Simulation summary

Calculations on CdZnSe2 [P3m1] with PBEsol (remark: doubtful) yield a ⟨ε_∞⟩ of 7.995 and a static refractive index n(0) averaged over directions of 2.828.